{"formula": "HfTi3CN3", "sg": "Pm-3m, cubic", "xc": "LDA", "density of states within about 0.2 eV of the Fermi level [states/eV per atom]": 0.333, "shear modulus (Hill average) [GPa]": 215.5, "Young's modulus (Hill average) [GPa]": 524.4, "elastic constant C11 [GPa]": 692.8, "elastic constant C12 [GPa]": 115.9, "elastic constant C44 [GPa]": 177.1}
{"formula": "Ni2Ge2STe3", "sg": "R3m, rhombohedral", "xc": "PBEsol", "density of states within about 0.2 eV of the Fermi level [states/eV per atom]": 0.441}
{"formula": "WRu2Cu", "sg": "Fm-3m, cubic", "xc": "PBEsol", "density of states within about 0.2 eV of the Fermi level [states/eV per atom]": 1.068, "mean Fermi velocity [10⁵ m/s]": 3.134, "shear modulus (Hill average) [GPa]": 80.01, "Young's modulus (Hill average) [GPa]": 220.0, "Drude plasma energy (mean over directions) [eV]": 5.358, "resistivity times mean free path, ρλ (mean over directions) [10⁻¹⁶ Ω m²]": 6.228}
{"formula": "Al3Ni2", "sg": "Immm, orthorhombic", "case": "-1% biaxial strain in the (100) plane", "xc": "optB88-vdW", "density of states within about 0.2 eV of the Fermi level [states/eV per atom]": 0.417}
{"formula": "W2Mo4RuIr", "sg": "Pmmm, orthorhombic", "xc": "optPBE-vdW", "density of states within about 0.2 eV of the Fermi level [states/eV per atom]": 1.159}
{"formula": "NiZnGa", "sg": "Amm2, orthorhombic", "xc": "HSE06", "remark": "doubtful: the k-mesh, or the interpolation on it, may be too coarse", "density of states within about 0.2 eV of the Fermi level [states/eV per atom]": 0.329}
{"formula": "TaPd", "sg": "P4/mmm, tetragonal", "xc": "r2SCAN+rVV10", "density of states within about 0.2 eV of the Fermi level [states/eV per atom]": 0.713, "mean Fermi velocity [10⁵ m/s]": 5.396}
{"formula": "V3Rh2Pt", "sg": "P4/mmm, tetragonal", "xc": "HSE12s", "density of states within about 0.2 eV of the Fermi level [states/eV per atom]": 0.712}
{"formula": "YAuSi", "sg": "P-6m2, hexagonal", "xc": "HSE06", "density of states within about 0.2 eV of the Fermi level [states/eV per atom]": 0.366, "mean Fermi velocity [10⁵ m/s]": 7.467}
{"formula": "MoRu3Cu2", "sg": "P4/mmm, tetragonal", "case": "on the lattice of MoPt3Cu2", "xc": "HSE06", "density of states within about 0.2 eV of the Fermi level [states/eV per atom]": 1.093}
{"formula": "HfAg2Au", "sg": "I4/mmm, tetragonal", "xc": "WC", "density of states within about 0.2 eV of the Fermi level [states/eV per atom]": 0.531, "mean Fermi velocity [10⁵ m/s]": 4.705}
{"formula": "PtZn2Si", "sg": "P6_3/mmc, hexagonal", "xc": "BEEF-vdW", "density of states within about 0.2 eV of the Fermi level [states/eV per atom]": 0.242}